DFT results

PBE gives monoclinic ordered Ga₀.₈₇₅Al₀.₁₂₅P₀.₃₇₅As₀.₆₂₅ (Pm) a calculated widest gap in the density of states around EF of 0.715 eV and a calculated HOMO-LUMO energy gap ΔEHL of 0.715 eV.
PBE predicts that hexagonal Sr₃CrN₃ (P6₃/m) has a V/N of 19.8 Å3/atom.
RPBE predicts that the (100) surface of tetragonal Ga₃NSb₂ (I4̄m2) (7.8 Å slab) has an average DOS within approximately ±0.2 eV of the Fermi level of 0.161 states/eV per atom.
PBEsol gives a (111) film of TiCo3 (about 8 Å thick, with Pt for the outermost Co) a magnetization M of 0.39 μB/atom.